At the r2SCAN+rVV10 level, an I atom (in I2Si; bonded to Si, and to Co of the surface) of reacted SiI4 (split into I2Si (on Co and Si) and 2 × I (on Co and Si)) on Si-terminated bare CoSi₂(111) surface (outermost trilayer Si-Co-Si) (coverage 0.91 per nm²) (remark: other products may be lower) shows a d(I–Si) of 2.74 Å, an interatomic distance of the I-Co bond (adsorbate to substrate) of 2.63 Å and a height along the surface normal, measured from the adsorbate-free slab's topmost heavy atom of 2.1 Å.
At the r2SCAN+rVV10 level, an I atom (in H2ISi; bonded to Si, and to Al of the surface) of reacted SiH2I2 (split into H2ISi (on Al and N) and I (on Al)) on bare AlN(10-10) (coverage 1.08 per nm²) (remark: other products may be lower) shows a d(I–Si) of 2.68 Å, an interatomic distance of the I-Al bond (adsorbate to substrate) of 2.66 Å and a height along the surface normal, measured from the adsorbate-free slab's topmost heavy atom of 2.5 Å.